Computed values

| Formula | Symmetry | Theory | Calculated energy gap [eV] |
|---|---|---|---|
| hafnium zirconium titanium oxide (HfZrTi₂O₈) | Pm | GGA-PBE | 2.91 |
| Sr2SnTiO6 | P4/mmm | revPBE | 2.02 |